Calculated properties

We ran RPBE on a Si dangling bond back-bonded to three Si atoms near the HfO2/Si(001) interface (0.7 Å into the Si from interface 2, the lower (001) face of Si against HfO2, total charge 0, reaction: Si• + H2S → Si-SH + H) (remark: one path at one site in one model; the released atom ends up bonded, not free; not checked against measurements) and found that its final-state energy relative to the isolated neutral dangling bond and gas-phase H2S is 0.35 eV.